DFT results

| compound | symmetry | case | theory | remark | result | experiment |
|---|---|---|---|---|---|---|
| monoclinic Al$_3$As$_2$GaN$_2$ | #6 | $\mathrm{Sn_{Al}}$ defect (site 1 of 3), 1 in 12 | r²SCAN | - | a-axis length 5.759 Å; b-axis lattice constant 3.639 Å; lattice parameter c 6.200 Å; average nearest-neighbor distance at the 2-coordinate dopant site 2.374 Å; volume change per atom 2.798 % | - |
| rhombohedral F$_6$GaIn | #148 | $\mathrm{Si_{In}}$ defect, 1 in 4 | r²SCAN | - | computed largest energy gap near the Fermi level 5.137 eV; computed E$_{gap}$ (HOMO-LUMO) 0.000 eV | - |
| hexagonal calcium ruthenium trioxide | #182 | - | MACE-MPA-0 (machine-learned potential) | - | C$_{44}$ 43.42 GPa; VRH Poisson's ratio 0.321; longitudinal wave velocity of the polycrystalline aggregate 5.969 km s⁻¹; polycrystalline shear wave velocity 3.066 km s⁻¹; elastic Debye temperature θ$_D$ 429.4 K | CaRuO3 (orthorhombic distorted perovskite, Pnma): Debye temperature = 370 K (ceramic, calorimetric, from T^3 term, 3-10 K, thermal-relaxation calorimetry) |
| orthorhombic AlLiO$_6$Si$_2$ | #21 | neutral $\mathrm{V_{O}}$ defect (3-fold site), 40-atom cell, from the pure elements | HSE06 | - | energy of formation 6.1 eV | - |
| OsSi2 | Cmce | Ru substituting for Os (site 2 of 2), 1 in 8 | r²SCAN+rVV10 | doubtful: it includes the strain energy of another functional's geometry | substitution energy -0.3 eV | - |
| YSc2Al | P4/mmm | - | r²SCAN | - | a-axis length 4.542 Å; lattice parameter c 4.574 Å | - |
| CsFe2Se3 | Cmcm | (110) surface, 7.4 Å film | PBEsol | - | mean nearest-neighbor separation 2.453 Å; vertical distance between the film's topmost and bottommost nuclei 5.531 Å; minimum atomic pair distance r$_{min}$ 2.229 Å | - |
| Ti2Sn3S4Se6 | Cm | sheet, 1 layer | vdW-DF-cx | - | electron affinity χ 5.6 eV | - |